Simulation summary

| Compound | System | Theory | Remark | Result |
|---|---|---|---|---|
| (101) surface of α-cristobalite SiO$_2$ with 4.9 Q³ silanols/nm² | band of the O-H stretch of weakly hydrogen-bonded OH bonded to Si (one mode per cell) at the reacting site before the step O-SiH2I* + H2O → O-SiH2(OH)* + HI (earlier: SiH2I2 binds at O-H and loses I as HI), 1.6 nm² cell | r2SCAN+rVV10 | such values missed their lab check in r2SCAN+rVV10 | harmonic vibrational frequency 3694 1/cm; harmonic wavenumber with deuterium substituted for hydrogen 2691 1/cm |
| m-HfO$_2$ | Al–S defect pair (Al$_\text{Hf}$–S$_\text{O}$), charge +3, at a 3-fold site of O, C1 symmetry, local vibrational mode: the 2nd highest of 2, mainly a stretch of O-S | RPBE at r2SCAN's lattice | its lab check passed, but had no case like this; may lie within the host's longitudinal optical band | harmonic frequency 826 1/cm |